## S impurity at the Σ9 (221)[11̄0] symmetric tilt grain boundary in face-centered cubic Cu, solute replacing Cu at 1.6 Å from the GB plane, coverage of 1 atom per 0.77 nm²
DFT-r2SCAN results
remark: this method missed its lab check
solute segregation energy, referenced to a substitutional site in bulk Cu (negative values favour segregation): -0.33 eV